First-principles data

crystal; space group; functional; maximum ρλ over the transport axes [×10⁻¹⁶ Ω m²]
orthorhombic VRh2Ir; Cmcm; r2SCAN; 11.9